C (R-3m), nanosheet, 4 layers / DFT (LDA) / cleavage energy 0.2 J/m^2
Li4Bi2NbSbO12 (Imm2) / DFT (LDA) / average electron effective mass 0.62 m₀
Al4P2AsSb (Pmm2), Te substituting for As, 1 in 4 / DFT-PBE / calculated width of the largest electronic gap close to EF 0.269 eV / calculated ε(lowest unoccupied) − ε(highest occupied) 0.000 eV
ordered RuP0.5As0.5 (Pmn21), (100) surface plane, 6.4 Å film / DFT-PBEsol / surface energy σ 1.7 J/m^2
t-HfO2, (100) surface plane, 10.8 Å film / HSE06@PBE / calculated band gap 5.5 eV; vs measured: bulk HfO2 (monoclinic, P21/c): band gap = 5.7 eV
HfSnO4 (C2/m), (100) surface plane, 10.5 Å film / DFT-PBE / calculated band gap 1.6 eV
ordered Ge0.5Si2.5N4 (R-3m), neutral germanium-on-silicon antisite (4-fold site), 28-atom cell / optB86b-vdW / calculated width of the largest electronic gap close to EF 2.607 eV / calculated ε(lowest unoccupied) − ε(highest occupied) 2.607 eV
ZrTe5, nanosheet / HSE06@PBE (remark: doubtful: the k-points may have missed a band edge, or a crossing of bands) / conduction band minimum below the vacuum level 4.2 eV
ZrSiS (P4/nmm) / DFT-PBEsol (remark: doubtful: it includes the strain energy of another functional's geometry) / E_f -1.3 eV/atom
V2WGe6 (C222), (001) surface plane, 13.3 Å film / DFT-PBE / vacuum work function 4.4 eV
Sc4Al3N7 (R-3m) / PET-OMat-S (machine-learned potential) / Voigt–Reuss–Hill shear modulus 143.7 GPa / Young's modulus E in the Hill approximation 352.4 GPa / second-order elastic constant C11 424.9 GPa / second-order elastic constant C12 126.2 GPa / second-order elastic constant C13 87.78 GPa / second-order elastic constant C33 477.7 GPa
ordered In0.25Ga0.75S (P3m1), arsenic-on-sulfur substitution (site 2 of 4), 1 in 16 / r2SCAN+D3(BJ) / energy of substitution 2.0 eV